Simulation summary

According to DFT (PBEsol), a neutral titanium vacancy (V_{Ti}) in TiTaSi₄ [Amm2] (supercell of 30 atoms) has a density of states within about 0.4 eV of the Fermi level of 0.336 states/eV per atom.